1. reaction N2H4* → NH2NH* + H* on Ru(0001) precovered with 0.6 cymene per nm², 1.59 nm² cell, cymene: p-cymene: r²SCAN+rVV10//rev-vdW-DF2 (remark: the same calculation in rev-vdW-DF2 missed its lab check on clean surfaces' barriers; the clean surface's cell may differ in width) transition-state destabilisation relative to the clean surface, both energies referenced to the gas (positive = less stable) 0.29 eV
2. HCOOH(ads) → HCO(ads) + OH(ads) on F-covered Mo(110), initial F coverage 7.1 atoms nm⁻², A = 1.12 nm²: RPBE//rev-vdW-DF2 (remark: the barrier may be too high, as the path starts above the reactants' lowest state; the layer rearranges into a higher form than its reference, and a lower one may exist) transition-state destabilisation relative to the clean surface, both energies referenced to the gas (positive = less stable) 0.85 eV